Simulation summary

cubic PbZn3Te4 (Pm-3m, #221); DFT (PBEsol); formation energy per atom -0.12 eV per atom